Computed values

Ba3InRh2O9 (space group No. 194) was studied in r²SCAN, where its band-gap shift per unit pressure equals 2.7 meV/GPa, its calculated slope of Eg versus the natural logarithm of volume equals -0.34 eV, its log-log slope of magnetic moment versus volume equals 0.17 and its inverse volume compressibility equals 127 GPa. Within r²SCAN+rVV10, Sn3O2F2 (space group No. 62) is found to have a band-gap shift per unit pressure of -256 meV/GPa, a calculated slope of Eg versus the natural logarithm of volume of 3.86 eV, a calculated logarithmic volume derivative of the minimum direct bandgap of 3.27 eV and an inverse volume compressibility of 15.1 GPa. ScOI (space group No. 12) was studied in r²SCAN+rVV10, where its band-gap shift per unit pressure equals 3.7 meV/GPa, its calculated slope of Eg versus the natural logarithm of volume equals -0.11 eV, its calculated logarithmic volume derivative of the minimum direct bandgap equals -1.42 eV and its inverse volume compressibility equals 29.0 GPa. V2O5 (space group Fdd2) was studied in r²SCAN, where its band-gap shift per unit pressure equals -151 meV/GPa, its calculated slope of Eg versus the natural logarithm of volume equals 1.00 eV, its calculated logarithmic volume derivative of the minimum direct bandgap equals 1.10 eV and its inverse volume compressibility equals 6.7 GPa. When V2O5 (Pmmn) is measured, the bulk modulus is 50 GPa. Within r²SCAN+rVV10, Cs4ZnO3 (space group P21/c) is found to have a band-gap shift per unit pressure of 177 meV/GPa, a calculated slope of Eg versus the natural logarithm of volume of -4.89 eV, a calculated logarithmic volume derivative of the minimum direct bandgap of -5.17 eV and an inverse volume compressibility of 27.6 GPa. Li2Al2Si4O11(OH)2·H2O (space group No. 1) was studied in r²SCAN, where its band-gap shift per unit pressure equals 105 meV/GPa, its calculated slope of Eg versus the natural logarithm of volume equals -5.12 eV, its calculated logarithmic volume derivative of the minimum direct bandgap equals -5.12 eV and its inverse volume compressibility equals 48.6 GPa. Within r²SCAN, Mg3V2O8 (space group No. 64) is found to have a band-gap shift per unit pressure of 14.6 meV/GPa, a calculated slope of Eg versus the natural logarithm of volume of -1.75 eV, a calculated logarithmic volume derivative of the minimum direct bandgap of -1.83 eV and an inverse volume compressibility of 120 GPa. ErBO3 (space group C2/c) was studied in r²SCAN (remark: 4f levels left out), where its band-gap shift per unit pressure equals 24.6 meV/GPa, its calculated slope of Eg versus the natural logarithm of volume equals -4.58 eV, its calculated logarithmic volume derivative of the minimum direct bandgap equals -4.73 eV and its inverse volume compressibility equals 186 GPa. rock-salt CsCl (space group Fm-3m) was studied in r²SCAN+rVV10, where its band-gap shift per unit pressure equals 137 meV/GPa, its calculated slope of Eg versus the natural logarithm of volume equals -2.22 eV, its calculated logarithmic volume derivative of the minimum direct bandgap equals -3.26 eV and its inverse volume compressibility equals 16.2 GPa. In the lab, CsCl (phase not stated) shows a bulk modulus of 18.2 GPa (298 K, adiabatic, from single-crystal elastic constants, ultrasonic). Cs3VBr6 (space group R-3c) was studied in r²SCAN+U+rVV10, where its band-gap shift per unit pressure equals -45.4 meV/GPa, its calculated slope of Eg versus the natural logarithm of volume equals 0.42 eV, its calculated logarithmic volume derivative of the minimum direct bandgap equals 0.34 eV, its log-log slope of magnetic moment versus volume equals 0.03 and its inverse volume compressibility equals 9.3 GPa. Within r²SCAN, pyrochlore Tb2Ru2O7 (remark: 4f levels left out; 4f moments left out) is found to have a band-gap shift per unit pressure of -3.5 meV/GPa, a calculated slope of Eg versus the natural logarithm of volume of 0.74 eV, a calculated logarithmic volume derivative of the minimum direct bandgap of 0.74 eV, a log-log slope of magnetic moment versus volume of 0.41 and an inverse volume compressibility of 212 GPa. Lu(CH3ON)2(HCO2)3 (space group No. 5) was studied in r²SCAN, where its band-gap shift per unit pressure equals 16.9 meV/GPa, its calculated slope of Eg versus the natural logarithm of volume equals -0.67 eV and its inverse volume compressibility equals 39.7 GPa. Within r²SCAN, KSmP2S7 (space group No. 14) (remark: 4f levels left out) is found to have a band-gap shift per unit pressure of -0.3 meV/GPa, a calculated slope of Eg versus the natural logarithm of volume of 0.01 eV, a calculated logarithmic volume derivative of the minimum direct bandgap of 0.23 eV and an inverse volume compressibility of 22.1 GPa. Ba2BN2F (space group No. 62) was studied in r²SCAN, where its band-gap shift per unit pressure equals 16.8 meV/GPa, its calculated slope of Eg versus the natural logarithm of volume equals -1.03 eV, its calculated logarithmic volume derivative of the minimum direct bandgap equals -1.03 eV and its inverse volume compressibility equals 61.4 GPa. Within r²SCAN+rVV10, C13H11N3O3 (space group Pc) is found to have a band-gap shift per unit pressure of -110 meV/GPa, a calculated slope of Eg versus the natural logarithm of volume of 1.59 eV, a calculated logarithmic volume derivative of the minimum direct bandgap of 1.35 eV and an inverse volume compressibility of 14.4 GPa. vacancy-ordered double perovskite Cs2TiCl6 was studied in r²SCAN+rVV10, where its band-gap shift per unit pressure equals -28.8 meV/GPa, its calculated slope of Eg versus the natural logarithm of volume equals 0.46 eV, its calculated logarithmic volume derivative of the minimum direct bandgap equals 0.41 eV and its inverse volume compressibility equals 16.0 GPa.